r²SCAN predicts that ordered Sb2.5PAs2.5Al in R3m, no. 160 has a mean atomic volume of 31.5 Å³/atom.
GGA-PBEsol predicts that In5GaNAs5 in Cm (-0.75% uniaxial strain along [001]) has a cell length a of 15.32 Å, a unit-cell parameter b of 4.142 Å, a cell parameter along the c axis of 9.665 Å, a mass per unit volume of 5.795 g/cm3, an avg. NN distance rNN of 2.418 Å and a shortest center-to-vertex distance in the N coordination polyhedron of 1.980 Å.
MACE-MPA-0 (machine-learned potential) predicts that Mg1 N2 Sn1 in R3m, no. 160 has a bulk modulus of 129 GPa.
MACE-MPA-0 (machine-learned potential) gives Ge5Si2C in P3m1 (-3% uniaxial strain along [11-20]) a strain energy of 5.447 meV atom⁻¹ and a σ (uniaxial, tension positive) of -2.871 GPa.
GGA-PBE gives Mn1 O3 V1 in R-3, no. 148 (at 6 GPa) a volume strain εV of -3.754 %.
PBE0@PBE gives Ca1 K1 Nb1 O6 Zr1 in F-43m, no. 216 a calculated band gap of 5.01 eV.
In the lab, Si (Fd-3m) at ambient pressure shows a band gap of 1.1 eV (bulk). PBE0 predicts that diamond cubic Si (at 1.5 GPa) has a calculated band gap of 1.95 eV.
Experimentally, unstrained BN (hexagonal, P63/mmc) has a band gap of 5.9 eV. rev-vdW-DF2 gives h-BN in P63/mmc (-3% biaxial strain in the (0001) plane) a calculated band gap of 3.74 eV.